Simulation summary

TM run on cubic ZnO2, (001)-oriented surface, 9.8 Å film finished: E_vac − E_VBM = 5.13 eV
DFT-HSE06 run on SrO3 in No. 41 finished: computed bandgap energy = 4.43 eV
DFT-PBEsol run on ThNa2K2O4 in No. 12, Ca-on-K substitution, 1 in 6 finished: substitution energy = -1.23 eV
DFT-PBEsol run on PdRu4Si5 in No. 123, (101)-oriented surface, 11.4 Å film finished: surface energy = 2.50 J/m^2
DFT-PBEsol run on Li4S3OH4 in No. 6 finished: formation energy per atom = -0.98 eV/atom
DD-PBE0 run on ZrPbTl2Se4 in No. 15, Hf-on-Zr substitution, 1 in 4 finished: computed max. energy gap near EF = 0.978 eV, computed occupied-unoccupied gap = 0.978 eV
PET-MAD-S 1.6 (machine-learned potential) run on TiHf5NbC7 in Cm, neutral C vacancy (site 5 of 7), 42-atom cell, from the pure elements finished: E_f = 1.44 eV
r²SCAN+rVV10 run on Ge2Sb2SeTe4 in Cm, (010) surface, 5.9 Å film finished: E_vac − E_VBM = 4.79 eV
DFT-PBEsol run on Ag2CuAl in P4mm, (110) surface, 8.5 Å film finished: surface energy = 1.20 J/m^2
DFT-r2SCAN run on Ga9In2Mg in No. 123, neutral In monovacancy, 24-atom cell, from the pure elements (remark: doubtful: it relaxed to a cell whose proportions differ from the given one's by over 8%) finished: E_f = 0.51 eV
r²SCAN+SOC run on Au3PdLa2Ge4 in No. 99, Ag-on-Au substitution (5-fold site), 1 in 12 (remark: doubtful: it includes the strain energy of another functional's geometry) finished: substitution energy = 0.83 eV
DFT-HSE06 run on Cu2AlBS4 in I-4, (100) surface, 10.1 Å film finished: avg. NN distance rNN = 2.033 Å, slab thickness between the outermost nuclei = 10.46 Å, shortest interatomic distance d_min = 1.789 Å